Calculated properties

We ran r2SCAN on HSE06 geometries on Sc on Si's site next to vanadium (V, which isn't a vacancy) on Si's site in 4H-SiC (space group P63mc) (4H polytype, charge +1, spin 1/2, on the quasi-cubic site of Si and the quasi-cubic site of Si, about C1 symmetry, nucleus: C with 3 Si at 1.86 to 1.88 Å and 1 Sc at 2.17 Å, with the most spin) (remark: in a test radical the isotropic part was over 25% off the all-electron value) and found that its A_iso(¹³C) is 88.6 MHz and its ¹³C anisotropic hyperfine parameter b (A∥ = a + 2b) is 50.0 MHz.

We ran r2SCAN on HSE06 geometries on the C-S pair (Cᵢ–S_C) in cubic diamond (carbon) (charge +1, spin 1/2, about C1 symmetry, nucleus: C with 3 C at 1.43 to 1.53 Å and 1 S at 1.65 Å, 2.19 Å from the atom with the most spin) (remark: in a test radical the isotropic part was over 25% off the all-electron value) and found that its A_iso(¹³C) is 60.3 MHz and its ¹³C anisotropic hyperfine parameter b (A∥ = a + 2b) is 5.01 MHz.